Relaxed structures from a DFT study of Mn on Ga's site at the perfect basal screw dislocation in GaN (P63mc)

They can include metastable forms and reference structures, such as a clean host or a free molecule. Learned potentials proposed many of the starting structures, and made any amorphous part.

The defect in the dipole's cell (Ga287MnN288, net moment 4 μB), relaxed in r2SCAN:
576
Lattice="16.6421 -15.5336 1.5917 16.5744 15.5336 -1.592 0 0 12.7345" pbc="T T T"
N 23.268 7.443 -0.682
Ga 10.365 8.081 -0.63
N 12.206 7.449 -0.476
Ga 21.432 8.092 -0.514
N 21.436 10.045 -0.493
Ga 12.214 10.657 -0.488
N 21.427 4.877 -0.407
Ga 12.219 5.498 -0.419
N 17.738 7.458 -0.408
Ga 15.898 8.09 -0.4
N 15.901 10.04 -0.402
Ga 17.739 10.68 -0.395
Ga 21.4 2.927 -0.254
N 15.904 4.864 -0.316
Ga 17.739 5.508 -0.326
N 17.736 12.63 -0.32
Ga 15.898 13.264 -0.295
N 12.204 2.262 -0.186
N 17.724 2.274 -0.141
Ga 15.892 2.914 -0.149
N 15.927 -0.319 0.133
Ga 17.755 0.328 0.104
N 21.427 -0.322 0.178
Ga 12.241 0.316 0.179
Ga 23.232 0.344 0.238
N 3.86 2.275 0.211
Ga 29.732 2.902 0.216
N 17.768 -2.903 0.317
Ga 15.929 -2.269 0.296
N 12.246 -2.92 0.39
Ga 21.456 -2.271 0.402
N 10.43 -0.325 0.378
N 25.997 2.222 0.385
Ga 10.413 -2.269 0.534
Ga 23.306 -4.85 0.644
N 23.293 -2.896 0.607
Ga 7.609 2.904 0.562
N 7.612 4.853 0.61
Ga 26.048 5.477 0.647
N 10.404 -5.503 0.658
N 27.011 -5.5 0.935
Ga 6.701 -4.848 0.942
N 9.43 7.443 0.948
Ga 24.202 8.083 0.889
N 6.691 -2.893 0.967
Ga 27.023 -2.311 1.045
Ga 24.209 2.894 1.037
N 24.216 4.847 0.987
Ga 9.443 5.49 0.963
N 20.5 7.462 1.092
Ga 13.135 8.083 1.124
N 13.14 10.031 1.111
Ga 20.505 10.68 1.115
N 28.861 -2.934 1.207
Ga 4.855 -2.271 1.177
N 27.019 -0.393 1.236
N 9.392 2.248 1.242
N 13.146 4.859 1.197
Ga 20.499 5.514 1.186
N 14.976 7.451 1.192
Ga 18.661 8.095 1.177
N 18.664 10.046 1.188
Ga 14.978 10.673 1.193
Ga 6.645 0.351 1.32
N 18.663 4.872 1.272
Ga 14.982 5.501 1.263
N 14.98 12.622 1.282
Ga 18.66 13.268 1.281
N 4.839 -0.319 1.394
Ga 28.826 0.3 1.445
N 20.47 2.276 1.38
Ga 13.135 2.911 1.396
Ga 18.646 2.922 1.428
N 32.539 -0.32 1.462
Ga 1.149 0.328 1.485
N 14.968 2.27 1.458
N 14.994 -13.266 1.737
N 18.685 -0.315 1.722
Ga 15 0.321 1.707
Ga 20.508 0.34 1.728
Ga 18.679 -12.612 1.757
N 13.176 -0.324 1.786
N 28.798 2.248 1.801
Ga 4.794 2.927 1.842
N 18.697 -10.661 1.916
Ga 15.01 -10.035 1.93
N 15.008 -2.911 1.904
Ga 18.691 -2.265 1.9
N 24.27 -0.284 1.918
N 13.174 -10.683 2.002
Ga 20.534 -10.02 2
N 15.006 -8.084 1.997
Ga 18.694 -7.438 2.008
N 18.698 -5.488 1.996
Ga 15.008 -4.86 1.994
N 20.53 -2.899 2
Ga 13.17 -2.273 1.954
Ga 9.446 0.318 1.96
N 6.59 2.243 2.026
Ga 26.965 2.873 1.998
N 20.534 -8.071 2.093
Ga 13.165 -7.453 2.068
N 13.171 -5.503 2.079
Ga 20.538 -4.852 2.065
N 9.464 -8.1 2.245
N 9.463 -2.907 2.168
Ga 24.247 -2.239 2.195
N 26.985 4.827 2.204
Ga 6.663 5.491 2.192
Ga 24.234 -7.448 2.296
N 24.24 -5.494 2.259
Ga 9.472 -4.858 2.262
N 7.635 -5.495 2.511
Ga 26.076 -4.859 2.515
Ga 7.641 -2.256 2.549
N 23.268 7.445 2.501
N 26.063 -2.908 2.603
N 10.387 4.851 2.595
Ga 23.27 5.49 2.589
Ga 10.366 8.084 2.554
N 12.206 7.449 2.708
Ga 21.431 8.093 2.669
N 21.436 10.045 2.691
Ga 12.211 10.67 2.694
N 3.923 -2.901 2.769
Ga 29.786 -2.275 2.825
N 7.688 -0.312 2.759
Mn 26.032 0.303 2.834
N 23.203 2.263 2.755
Ga 10.377 2.907 2.831
N 21.426 4.88 2.776
Ga 12.219 5.499 2.765
N 17.738 7.458 2.776
Ga 15.898 8.09 2.784
N 15.902 10.04 2.783
Ga 17.74 10.68 2.788
Ga 21.402 2.931 2.932
N 15.904 4.864 2.868
Ga 17.74 5.508 2.858
N 17.737 12.631 2.865
Ga 15.899 13.266 2.89
N 29.798 -0.328 3.001
Ga 3.902 0.34 3.034
N 12.204 2.262 2.998
N 17.725 2.275 3.043
Ga 15.892 2.915 3.035
N 2.079 -0.315 3.051
Ga 31.616 0.322 3.071
N 17.756 -13.259 3.327
Ga 15.924 -12.619 3.34
N 15.929 -0.318 3.316
Ga 17.758 0.329 3.289
N 21.459 -0.313 3.365
Ga 12.241 0.317 3.363
Ga 23.265 0.37 3.403
N 3.86 2.276 3.394
Ga 29.742 2.913 3.394
N 15.937 -10.67 3.506
Ga 17.772 -10.025 3.513
N 17.769 -2.902 3.501
Ga 15.93 -2.268 3.479
N 21.463 -10.656 3.593
Ga 12.243 -10.045 3.616
N 17.771 -8.075 3.593
Ga 15.93 -7.444 3.587
N 15.934 -5.493 3.587
Ga 17.772 -4.853 3.579
N 12.246 -2.92 3.573
Ga 21.466 -2.264 3.587
N 10.43 -0.325 3.561
N 25.979 2.243 3.628
N 12.235 -8.092 3.667
Ga 21.466 -7.438 3.698
N 21.472 -5.484 3.673
Ga 12.243 -4.867 3.675
Ga 10.413 -2.269 3.717
Ga 7.609 2.904 3.745
Ga 10.397 -7.453 3.82
N 10.403 -5.501 3.841
Ga 23.311 -4.838 3.826
N 23.305 -2.878 3.788
N 7.612 4.854 3.793
Ga 26.046 5.488 3.831
N 23.302 -8.088 3.868
N 27.014 -5.497 4.117
Ga 6.701 -4.848 4.125
Ga 9.443 5.492 4.146
N 9.43 7.445 4.131
Ga 24.201 8.085 4.073
N 6.691 -2.893 4.151
Ga 27.03 -2.249 4.223
Ga 24.209 2.914 4.241
N 24.213 4.865 4.175
N 20.5 7.463 4.276
Ga 13.134 8.087 4.306
N 13.138 10.036 4.292
Ga 20.505 10.681 4.299
N 28.856 -2.915 4.387
Ga 4.855 -2.27 4.361
N 27.097 -0.291 4.392
N 9.392 2.248 4.425
N 13.146 4.859 4.38
Ga 14.981 5.503 4.446
Ga 20.5 5.515 4.371
N 14.974 7.453 4.376
Ga 18.661 8.096 4.361
N 18.664 10.046 4.372
Ga 14.976 10.675 4.376
Ga 6.645 0.351 4.504
N 18.664 4.872 4.456
N 14.977 12.624 4.465
Ga 18.659 13.268 4.465
N 4.838 -0.319 4.577
N 32.541 -0.317 4.648
Ga 28.889 0.332 4.617
N 14.968 2.27 4.641
N 20.472 2.277 4.564
Ga 13.135 2.912 4.58
Ga 18.647 2.922 4.612
Ga 1.152 0.329 4.67
N 15.001 -13.263 4.918
Ga 18.679 -12.611 4.94
N 18.693 -0.314 4.903
Ga 15.001 0.321 4.891
Ga 20.519 0.341 4.912
N 13.176 -0.324 4.97
N 28.818 2.274 4.983
Ga 4.794 2.927 5.026
N 18.698 -10.66 5.098
Ga 15.014 -10.031 5.111
N 15.009 -2.91 5.087
Ga 13.171 -2.273 5.138
Ga 18.695 -2.265 5.083
Ga 9.445 0.319 5.144
N 13.178 -10.674 5.182
Ga 20.534 -10.019 5.182
N 15.008 -8.081 5.179
Ga 13.166 -7.45 5.249
Ga 18.695 -7.437 5.191
N 18.699 -5.487 5.179
Ga 15.009 -4.86 5.177
Ga 20.54 -4.851 5.248
N 20.534 -2.898 5.18
N 24.325 -0.302 5.163
N 6.59 2.243 5.209
Ga 26.987 2.924 5.169
N 20.535 -8.07 5.275
N 13.171 -5.501 5.261
N 9.463 -8.091 5.427
N 24.246 -5.484 5.44
Ga 9.472 -4.857 5.446
N 9.463 -2.907 5.351
Ga 24.257 -2.247 5.392
N 26.997 4.864 5.386
Ga 6.663 5.492 5.374
Ga 24.237 -7.442 5.479
N 7.634 -5.493 5.695
Ga 26.084 -4.845 5.692
Ga 7.64 -2.256 5.732
N 23.267 7.449 5.688
Ga 10.364 8.087 5.735
N 26.082 -2.889 5.777
N 10.387 4.851 5.778
Ga 23.269 5.497 5.776
N 7.688 -0.312 5.943
N 23.201 2.248 5.94
Ga 12.218 5.5 5.948
N 12.205 7.451 5.89
Ga 21.43 8.095 5.854
N 21.435 10.047 5.875
Ga 12.211 10.67 5.878
N 3.922 -2.901 5.953
Ga 29.783 -2.27 6.009
Ga 26.075 0.341 5.991
Ga 10.377 2.907 6.014
N 21.428 4.878 5.962
Ga 17.74 5.509 6.042
N 17.738 7.458 5.96
Ga 15.898 8.091 5.968
N 15.9 10.041 5.966
Ga 17.739 10.681 5.972
N 17.736 12.631 6.048
Ga 21.403 2.928 6.118
N 15.904 4.864 6.052
Ga 15.897 13.266 6.074
N 2.079 -0.315 6.237
N 29.802 -0.322 6.193
Ga 3.903 0.34 6.219
N 12.203 2.262 6.181
N 17.724 2.274 6.225
Ga 15.892 2.915 6.218
Ga 31.621 0.324 6.262
N 17.758 -13.258 6.51
Ga 15.927 -12.617 6.523
N 15.931 -0.318 6.498
Ga 12.24 0.317 6.546
Ga 17.76 0.328 6.47
N 21.458 -0.317 6.551
Ga 23.267 0.352 6.61
N 3.861 2.276 6.578
Ga 29.749 2.917 6.581
N 15.938 -10.668 6.689
Ga 17.774 -10.024 6.696
N 17.77 -2.902 6.683
Ga 15.931 -2.268 6.662
N 10.43 -0.325 6.745
N 21.463 -10.655 6.776
Ga 12.254 -10.031 6.8
N 17.772 -8.075 6.776
Ga 15.931 -7.442 6.77
N 15.934 -5.492 6.77
Ga 17.773 -4.853 6.761
N 12.246 -2.919 6.756
Ga 21.467 -2.268 6.771
N 26.003 2.253 6.753
N 12.24 -8.082 6.851
Ga 21.466 -7.44 6.881
N 21.472 -5.487 6.856
Ga 12.244 -4.867 6.859
Ga 10.413 -2.269 6.901
Ga 7.609 2.904 6.928
N 23.303 -8.087 7.049
Ga 10.398 -7.451 7.004
N 10.404 -5.499 7.025
Ga 23.311 -4.844 7.011
N 23.306 -2.888 6.974
N 7.612 4.854 6.976
Ga 26.049 5.495 7.014
N 27.012 -5.494 7.298
Ga 6.701 -4.847 7.309
N 6.691 -2.892 7.335
Ga 9.443 5.49 7.328
N 9.43 7.443 7.313
Ga 24.201 8.089 7.258
Ga 27.025 -2.262 7.42
Ga 24.217 2.905 7.41
N 24.218 4.856 7.356
Ga 4.854 -2.27 7.545
N 20.5 7.463 7.46
Ga 13.134 8.086 7.489
Ga 18.66 8.096 7.545
N 13.138 10.035 7.475
Ga 20.504 10.681 7.483
N 28.856 -2.916 7.571
N 27.045 -0.32 7.582
N 9.392 2.248 7.609
N 13.146 4.859 7.563
N 18.663 4.872 7.639
Ga 14.981 5.502 7.63
Ga 20.499 5.514 7.554
N 14.974 7.453 7.559
N 18.664 10.046 7.555
Ga 14.975 10.675 7.56
N 14.974 12.624 7.649
Ga 18.658 13.268 7.649
Ga 6.644 0.351 7.688
N 20.469 2.275 7.747
N 4.838 -0.319 7.762
N 32.541 -0.319 7.837
Ga 28.855 0.32 7.792
N 14.968 2.27 7.824
Ga 13.135 2.911 7.763
Ga 18.646 2.921 7.796
Ga 1.151 0.329 7.856
N 15.007 -13.261 8.103
Ga 18.68 -12.611 8.124
N 18.689 -0.315 8.086
Ga 15 0.321 8.072
Ga 20.515 0.339 8.095
N 13.176 -0.324 8.152
N 28.815 2.264 8.161
Ga 4.793 2.926 8.21
N 18.697 -10.661 8.282
Ga 15.017 -10.029 8.296
N 15.009 -2.91 8.27
Ga 13.171 -2.273 8.321
Ga 18.694 -2.266 8.266
Ga 9.445 0.318 8.328
Ga 26.987 2.909 8.339
N 13.182 -10.671 8.368
Ga 20.534 -10.02 8.366
N 15.009 -8.08 8.363
Ga 13.168 -7.447 8.435
Ga 18.695 -7.438 8.375
N 13.172 -5.499 8.445
N 18.698 -5.488 8.362
Ga 15.009 -4.859 8.36
Ga 20.539 -4.854 8.431
N 20.532 -2.901 8.363
N 24.299 -0.31 8.364
N 6.59 2.243 8.393
N 20.534 -8.072 8.458
N 9.463 -2.906 8.535
N 9.463 -8.087 8.612
N 24.243 -5.492 8.626
Ga 9.472 -4.857 8.63
Ga 24.25 -2.254 8.581
N 26.995 4.852 8.565
Ga 6.662 5.489 8.558
Ga 24.235 -7.448 8.663
N 7.634 -5.49 8.879
Ga 26.08 -4.855 8.878
Ga 7.641 -2.256 8.916
N 23.268 7.446 8.87
Ga 10.365 8.08 8.919
N 26.072 -2.904 8.968
N 10.387 4.85 8.961
Ga 23.27 5.492 8.957
Ga 21.431 8.093 9.037
N 3.922 -2.9 9.137
N 7.688 -0.312 9.127
N 23.198 2.244 9.118
N 21.428 4.877 9.144
Ga 12.219 5.498 9.131
N 12.206 7.448 9.073
N 17.737 7.458 9.143
N 15.9 10.041 9.15
N 21.436 10.046 9.058
Ga 12.21 10.666 9.062
Ga 29.779 -2.272 9.193
Ga 26.052 0.319 9.188
Ga 10.377 2.907 9.198
N 15.904 4.864 9.235
Ga 17.739 5.508 9.225
Ga 15.897 8.091 9.151
Ga 17.738 10.68 9.156
N 17.734 12.631 9.232
Ga 21.402 2.926 9.3
Ga 15.895 13.266 9.258
N 2.077 -0.316 9.423
N 29.783 -0.324 9.371
Ga 3.901 0.34 9.404
Ga 31.607 0.322 9.444
N 12.204 2.262 9.364
N 17.723 2.274 9.408
Ga 15.891 2.914 9.401
N 17.759 -13.258 9.695
Ga 15.928 -12.618 9.71
N 15.927 -0.319 9.681
N 21.445 -0.32 9.737
Ga 12.241 0.316 9.73
Ga 17.756 0.327 9.652
Ga 15.93 -2.269 9.845
Ga 23.252 0.348 9.803
N 3.86 2.275 9.763
Ga 29.742 2.91 9.764
N 15.938 -10.668 9.875
Ga 17.774 -10.025 9.881
Ga 17.772 -4.854 9.945
N 12.246 -2.919 9.94
N 17.769 -2.904 9.865
N 10.43 -0.325 9.928
N 25.999 2.244 9.924
N 21.462 -10.657 9.96
Ga 12.253 -10.034 9.983
N 12.24 -8.084 10.034
N 17.772 -8.075 9.96
Ga 15.931 -7.443 9.955
N 15.934 -5.493 9.954
N 21.468 -5.491 10.04
Ga 12.244 -4.866 10.043
Ga 21.461 -2.271 9.955
Ga 21.464 -7.443 10.065
Ga 10.413 -2.269 10.085
Ga 7.609 2.903 10.112
N 23.301 -8.091 10.233
Ga 10.399 -7.451 10.189
N 10.404 -5.499 10.209
Ga 23.307 -4.851 10.194
N 23.296 -2.897 10.159
N 7.612 4.853 10.16
Ga 26.05 5.486 10.196
Ga 24.202 8.085 10.44
N 27.012 -5.502 10.482
Ga 6.701 -4.847 10.493
N 6.691 -2.892 10.518
N 24.218 4.852 10.538
Ga 9.443 5.489 10.513
N 9.43 7.442 10.498
Ga 27.02 -2.273 10.607
Ga 24.213 2.901 10.587
N 20.5 7.462 10.643
Ga 4.854 -2.27 10.729
N 13.146 4.858 10.747
Ga 20.5 5.513 10.737
N 14.975 7.451 10.743
Ga 13.135 8.083 10.673
Ga 18.661 8.095 10.728
N 13.139 10.03 10.658
N 18.664 10.046 10.738
Ga 14.975 10.674 10.743
Ga 20.505 10.68 10.666
N 28.853 -2.921 10.757
N 27.033 -0.33 10.779
N 9.392 2.248 10.793
N 18.663 4.872 10.822
Ga 14.981 5.501 10.813
N 14.974 12.623 10.833
Ga 18.659 13.268 10.831
N 4.839 -0.319 10.945
Ga 6.645 0.351 10.871
N 20.466 2.275 10.929
Ga 13.135 2.911 10.947
N 32.531 -0.318 11.02
Ga 1.145 0.328 11.04
Ga 28.842 0.313 10.979
N 14.968 2.269 11.008
Ga 18.644 2.922 10.978
N 15.001 -13.264 11.286
Ga 18.679 -12.612 11.31
N 13.176 -0.324 11.337
N 18.679 -0.317 11.269
Ga 15 0.321 11.257
Ga 20.502 0.338 11.277
N 28.808 2.257 11.345
Ga 18.69 -2.267 11.449
Ga 4.794 2.926 11.394
N 18.697 -10.662 11.467
Ga 15.014 -10.032 11.481
N 15.008 -8.082 11.547
N 18.696 -5.489 11.546
Ga 15.009 -4.86 11.545
N 15.009 -2.91 11.454
N 20.527 -2.904 11.547
Ga 13.171 -2.273 11.505
N 24.287 -0.318 11.539
Ga 9.446 0.318 11.511
Ga 26.979 2.894 11.525
N 13.179 -10.676 11.551
Ga 20.533 -10.021 11.551
N 20.534 -8.073 11.643
Ga 13.167 -7.45 11.619
Ga 18.694 -7.439 11.559
N 13.171 -5.501 11.63
Ga 20.537 -4.856 11.615
N 6.59 2.243 11.577
N 9.463 -2.907 11.719
N 26.991 4.84 11.749
Ga 6.662 5.489 11.742
N 9.464 -8.094 11.795
Ga 24.233 -7.452 11.847
N 24.238 -5.498 11.81
Ga 9.472 -4.858 11.814
Ga 24.243 -2.261 11.76
N 7.634 -5.493 12.062
Ga 26.076 -4.868 12.06
N 26.063 -2.921 12.147
Ga 7.641 -2.256 12.1
N 10.387 4.85 12.146
Ga 23.271 5.488 12.14
N 3.922 -2.901 12.32
N 7.688 -0.312 12.311
N 23.196 2.243 12.297
Ga 29.777 -2.277 12.378
Ga 26.034 0.293 12.391
Ga 10.377 2.907 12.382
N 2.078 -0.316 12.603
N 29.768 -0.328 12.562
Ga 3.902 0.34 12.586
Ga 31.598 0.319 12.63
N 17.755 -13.259 12.88
Ga 15.922 -12.621 12.894
N 15.936 -10.671 13.059
N 21.462 -10.657 13.144
Ga 17.772 -10.026 13.065
N 17.77 -8.076 13.145
Ga 15.93 -7.444 13.139
N 15.933 -5.494 13.138
Ga 17.772 -4.854 13.13
Ga 12.248 -10.042 13.167
N 12.238 -8.09 13.218
Ga 21.464 -7.442 13.249
N 21.467 -5.49 13.224
Ga 12.243 -4.868 13.227
N 23.301 -8.091 13.419
Ga 10.397 -7.456 13.373
